DFT results

orthorhombic GaIn5P4Sb2 (Pmm2) (-0.8% biaxial strain in the (010) plane) was studied in HSE06, where its calculated band gap equals 0.56 eV.
Within HSE06, cubic CaSiO3 perovskite (Pm-3m) is found to have a calculated band gap of 5.83 eV.
monoclinic BiYSr2O2Te3 (Cm) was studied in HSE12s, where its calculated band gap equals 2.40 eV.
Within rSCAN, hexagonal IrFeAs (P-62m) is found to have a calculated band gap of 0.00 eV.
Within SOGGA, trigonal Ga2Mn3NbC2 (P3m1) (spins alternating (11-20) planes) is found to have a calculated band gap of 0.00 eV.
Within r2SCAN, rhombohedral Zn2Pb3STe4 (R3m) is found to have a calculated band gap of 0.56 eV.
Within GW (G0W0@PBE), monoclinic ordered In0.5Ga0.5P0.75As0.25 (Pm) is found to have a calculated band gap of 0.86 eV.
hexagonal IrMoSi (P-62m) was studied in OFR2, where its calculated band gap equals 0.00 eV.
Co2FeSi (Fm-3m) (+1.5% uniaxial strain along [111]) was studied in PBEsol, where its calculated band gap equals 0.00 eV.
Within HSE06, NpIr2Si2 (P4/nmm) (+2.25% uniaxial strain along [001], other dimensions held) (remark: not the ground state) is found to have a calculated band gap of 0.00 eV.
Ta2WCo9 (R3m) (+1.5% biaxial strain in the (10-10) plane) was studied in PBEsol, where its calculated band gap equals 0.00 eV.
Within r2SCAN, Zr2Ta5 (I4/mmm) is found to have a calculated band gap of 0.00 eV.
Within HSE06, monoclinic Sn2Ge5Se3Te4 (Cm) (+1% biaxial strain in the (100) plane) is found to have a calculated band gap of 0.24 eV.
Within HSEsol, hexagonal Ti7P3 (P63mc) (on the lattice of Sc7P3) is found to have a calculated band gap of 0.00 eV.
Within SCAN+rVV10, orthorhombic Hg3AuSr4 (Pmm2) is found to have a calculated band gap of 0.00 eV.
Within r2SCAN, orthorhombic AlZn2NSe2 (Cmc21) is found to have a calculated band gap of 2.31 eV.